First-principles data

Calculations on the band of the Si-C stretch of CH3 bonded to Si (one mode per cell) at the reacting site after the step SiH3CH3(g) → SiH3* + CH3* (at the two atoms of one dimer (bare Si and bare Si)) on H/Si(001)-(2×1) (fully covered apart from the reacting sites) (2.4 nm² cell) with GGA-PBEsol (remark: the product may have lower forms) yield a mean internuclear distance r of the bonds taking part in the stretch of 1.898 Å. Calculations on the band of the antisymmetric Hf-O stretch of O bonded to four Hf (one mode per cell) at the reacting site before the step (O)2HfCl2* + H2O → (O)2HfCl(OH)* + HCl (earlier: HfCl4 binds at O-H and loses Cl as HCl, then the grafted group loses Cl as HCl to another O-H) on hydroxylated monoclinic HfO2(-111), with 2.3 terminal OH and 2.3 bridging OH per nm² (1.3 nm² cell) with r2SCAN+rVV10 yield a mean internuclear distance r of the bonds taking part in the stretch of 2.108 Å and a bond-parallel Cartesian force constant k_∥ between the two bonded atoms of 6.9 eV/Å². Calculations on the band of the Si-O stretch of OH bonded to Si (mixed with the bend of OH bonded to Si; the lower in wavenumber of 2 such; one mode per cell) at the reacting site after the step O-HfCl2(OH)* + H2O → O-HfCl(OH)2* + HCl (earlier: HfCl4 binds at O-H and loses Cl as HCl, then H2O replaces the grafted group's Cl with OH, releasing HCl) on α-cristobalite SiO2(101) with 4.9 single silanols per nm² (1.6 nm² cell) with rev-vdW-DF2 (remark: the product may have lower forms) yield a mean internuclear distance r of the bonds taking part in the stretch of 1.628 Å. Calculations on the band of the Ru-C stretch of CH bonded to two C and Ru (one mode per cell) at the reacting site after the step RuCp2 → C10H9Ru* + H* (RuCp2 dissociates at a C-H bond of a ring) on Ir(111), with a quarter layer of O in fcc hollows (2×2) (1.0 nm² cell) with rev-vdW-DF2 (remark: the product may have lower forms) yield a mean internuclear distance r of the bonds taking part in the stretch of 2.181 Å.